compound & symmetry & theory & modulus of rigidity [GPa] & modulus of elasticity [GPa] \\
\hline
HgZn3Te4 & I-42m & r2SCAN+rVV10 & 22 & 56 \\